[r²SCAN+rVV10] La-doped polar orthorhombic ZrO2 (Pca2₁) with La on 6.25% of cation sites and charge-compensating vacancies on 1.56% of O sites, (111) film, equibiaxial strain +1%, one SQS realization, cell contents Zr30La2O63: average Bader charge of Zr = 2.69 e